Computed values

DFT (r2SCAN) run on cubic GaN finished: bulk modulus = 197 GPa; vs experiment: GaN (wurtzite, P63mc): bulk modulus 210 GPa (Brillouin scattering)
hybrid DFT (HSE06) run on FGaH2O2 in P-1 finished: calculated least direct gap = 5.94 eV
DFT (r2SCAN) run on Hf5Hg3Re3 in I4mm finished: energy of formation = -0.29 eV/atom
r2SCAN+rVV10 run on SbTc2V(100) surface in Fm-3m finished: surface energy = 2.55 J/m2
DFT (r2SCAN) run on GeO4PdRb2 in P21 finished: net moment = 0.00 μB/atom
r2SCAN+rVV10 run on ordered Ge0.25Si0.75 in Pmma finished: energy of formation = 0.01 eV/atom
DFT (r2SCAN) run on Hf3SiN in Cmcm finished: net moment = 0.00 μB/atom
DFT (r2SCAN) run on C8Hf3V6 in P-31m, NM calculation finished: volume = 10.7 Å³/atom
DFT (r2SCAN) run on BrC7Ga4Sc2Zr10 in R3m finished: shear modulus = 94 GPa, Young's modulus = 229 GPa
r2SCAN+D4 run on BrSbSe in P321 finished: barrier to sliding = 0.32 meV/Å², barrier to sliding, at the harder gap if there are two = 0.33 meV/Å²
r2SCAN+rVV10 run on CsMgSe3Y in Cmcm finished: energy of formation = -1.84 eV/atom
DFT (r2SCAN) run on TiCr2B4 in Immm, interstitial H (remark: in a cell of 28 atoms) finished: binding energy of one added H atom = -0.77 eV, volume that one added H atom takes up = 3.2 Å³
DFT (r2SCAN) run on AlCaCrO4 in Pnma finished: energy of formation = -3.00 eV/atom
RPBE against the same mixture relaxed again run on Mg5N8Tc2 in Pm, compare: mixture finished: energy in RPBE above the mixture of its competing phases = 20 meV per atom
DFT (r2SCAN) run on Gd5Pb3 in P63/mcm finished: largest atomic moment = 7.41 μB, magnetisation = 1.81 T, size of the spin polarisation at Fermi level = 80 %, lead of parallel spins over the best other order = 33 meV per magnetic atom
DFT (r2SCAN) run on ordered GaSe0.25S0.75 in R3m finished: net moment = 0.00 μB/atom